First-principles data

Q: What does r2SCAN+rVV10 give for the reaction MoO2Cl2 → MoO2Cl* + Cl* at a full inhibitor layer of trichloro(propyl)silane (bound by Si(nPr)Cl3 → SiC3H7Cl2* + Cl*; 1.7 per nm²), less one molecule per cell, on bare TiN(100) (1.78 nm² cell) (remark: its electronic state is in doubt)?
A: The reacting Mo-Cl distance at the transition state is 4.08 Å and the reacting Cl-Ti distance at the transition state is 2.50 Å.

Q: What does r2SCAN+rVV10 give for the reaction MoCl5 → MoCl4* + Cl* at a full inhibitor layer of tris(dimethylamino)(methyl)silane (bound by SiMe(NMe2)3 → SiC5H15N2* + C2H6N*; 1.3 per nm²) on bare (110) face of tungsten (cell footprint 1.48 nm²) (remark: the inhibitors move aside, over an unknown barrier)?
A: The reacting Mo-Cl distance at the transition state is 3.00 Å, the reacting Mo-W distance at the transition state is 2.62 Å and the reacting Cl-W distance at the transition state is 2.55 Å.

Task: estimate the r2SCAN+rVV10 result for the reaction MoCl5 → MoCl4* + Cl* at a full inhibitor layer of bis(dimethylamino)dimethylsilane (bound by SiMe2(NMe2)2 → SiC6H17N2* + ½ H2; 0.7 per nm²) on bare (0001) face of cobalt (cell footprint 1.47 nm²) (remark: other bonds change too).
Answer: reacting Mo-Cl distance at the transition state 2.97 Å and reacting Cl-Co distance at the transition state 2.35 Å

Q: What does r2SCAN+rVV10 give for the reaction MoCl5 → MoCl4* + Cl* at a full inhibitor layer of 3-hexyne (bound by hexyne → C6H9* + ½ H2; 3.0 per nm²) on bare (111) face of platinum (cell footprint 1.67 nm²) (remark: a surface atom is drawn up, over an unknown barrier; an unconfirmed saddle)?
A: The reacting Mo-Cl distance at the transition state is 2.37 Å, the reacting Mo-Pt distance at the transition state is 2.95 Å and the reacting Cl-Pt distance at the transition state is 3.30 Å.

Q: What does r2SCAN+rVV10 give for the reaction MoCl5 → MoCl4* + Cl* at a full inhibitor layer of butanethiol (bound by BuSH → C4H9S* + ½ H2; 6.1 per nm²), less one molecule per cell, on bare (111) face of copper (cell footprint 1.48 nm²) (remark: includes a rearrangement of the surface; the inhibitors move aside, over an unknown barrier)?
A: The reacting Mo-Cl distance at the transition state is 3.30 Å and the reacting Cl-Cu distance at the transition state is 3.37 Å.

Q: What does r2SCAN+rVV10 give for the reaction MoCl5 → MoCl4* + Cl* at a full inhibitor layer of trimethoxy(propyl)silane (bound by Si(nPr)(OMe)3 → SiC6H15O3* + ½ H2; 1.9 per nm²), less one molecule per cell, on bare (0001) face of ruthenium (cell footprint 1.57 nm²)?
A: The reacting Mo-Cl distance at the transition state is 3.00 Å and the reacting Cl-Ru distance at the transition state is 2.42 Å.

Task: estimate the r2SCAN+rVV10 result for the reaction MoCl5 → MoCl4* + Cl* at a full inhibitor layer of aniline (bound by aniline → C6H6N* + H*; 2.7 per nm²) on bare NiSi(010), in the setting Pnma, whose b is the shortest axis (1.13 nm² cell) (remark: an unconfirmed saddle; the slab has a lower form).
Answer: reacting Mo-Cl distance at the transition state 2.48 Å, reacting Mo-Si distance at the transition state 2.73 Å and reacting Cl-Si distance at the transition state 2.72 Å

Q: What does r2SCAN+rVV10 give for the reaction MoO2Cl2 → MoO2Cl* + Cl* at a full inhibitor layer of hexafluoroacetylacetone (enol) (bound by Hhfac → C5HO2F6* + ½ H2; 2.6 per nm²), less one molecule per cell, on bare (110) face of molybdenum (cell footprint 1.54 nm²)?
A: The reacting Mo-Cl distance at the transition state (shorter of two) is 2.59 Å, the reacting Mo-Cl distance at the transition state (longer of two) is 2.79 Å and the reacting Mo-Mo distance at the transition state is 2.66 Å.